crystal	space group	system	method	result
rutile SnO<sub>2</sub>	P4<sub>2</sub>/mnm	vacancy–fluorine complex (V<sub>Sn</sub>–F<sub>O</sub>), in the q = -3 charge state	r2SCAN meta-GGA	QTAIM charge of a single Sn atom 4.7 Å away from the defect centre 2.55 e
one Sn atom on free-standing graphene with a six-atom hole (one ring) whose 6 rim atoms are replaced by O	-	where it lands	r2SCAN+rVV10	Sn Bader charge 0.85 e; minimum Sn–O separation 2.79 Å
quartz (SiO<sub>2</sub>)	P3<sub>2</sub>21	tin–phosphorus complex (Sn<sub>Si</sub>–P<sub>Si</sub>), charge +1, atom: Sn with 4 O at 1.90 to 1.98 Å, part of the defect	r2SCAN meta-GGA	ground-state Bader charge of Sn 2.54 e
α-SnO	-	substitutional indium on the tin site, charge -1, atom: Sn with 4 O at 2.18 to 2.26 Å, 3.6 Å from the defect	r2SCAN meta-GGA	ground-state Bader charge of Sn 1.31 e; Bader charge difference Δq of Sn (defective minus pristine crystal) -0.01 e
w-AlN	-	substitutional tin on the aluminum site, charge -1, atom: Sn with 4 N at 2.16 to 2.68 Å, part of the defect	r2SCAN meta-GGA	ground-state Bader charge of Sn 1.05 e
Si	P63/mmc	Sn on Si's site at the I3 (T2) stacking fault on (0001), charge 0	r2SCAN (VASP)	QTAIM charge of Sn in the site adjacent to the fault plane 0.1 e; distance from Sn on the site closest to the fault plane to its nearest Si neighbor 2.525 Å; Sn off-site displacement (site nearest the fault plane) 0.01 Å; tin Bader net charge away from the fault (bulk-like site) 0.1 e; d<sub>min</sub>(Sn–Si) far from the fault 2.530 Å; Sn off-site displacement (far from the fault plane) 0.01 Å